Crystal; Space group; Method; Formation enthalpy [eV/atom]
Mg5Zn2Sn; I4/mcm; DFT-r2SCAN; -0.1